First-principles data

Calculations on the reaction Al* + F* + HI(g) → AlI* + HF(g) at a top Al atom (originally bonded to 3 O and 3 F) on F-terminated α-Al2O3(0001) (15.3 F/nm²) (1.37 nm² slab cell) with ωB97M-V//r2SCAN+rVV10 (remark: not checked against measurements) yield a ΔE of ligand uptake of 1.78 eV.
With r2SCAN+rVV10, we obtain for the reaction HfH* + F* + H2(g) → HfH2* + HF(g) at a top Hf atom (originally bonded to 5 F and 1 O) on amorphous HfO2 film surface carrying 6.7 fluorine atoms per nm² (1.19 nm² slab cell) (remark: not checked against measurements; one patch of a glass that a learned potential made; the surface is metastable, as it has a lower form) a ΔE of ligand uptake of 2.11 eV.